Compound & Symmetry & Method & Polycrystalline shear modulus in the Voigt-Reuss-Hill approximation [GPa] & Aggregate Young's modulus Y (VRH) [GPa] & Elastic modulus C11 [GPa] & Elastic modulus C12 [GPa] & Elastic modulus C13 [GPa] & Elastic modulus C33 [GPa] \\
\hline
In4P3As & R-3m & MACE-MPA-0 (machine-learned potential) & 32.64 & 85.46 & 117.4 & 52.15 & 56.19 & 107.5 \\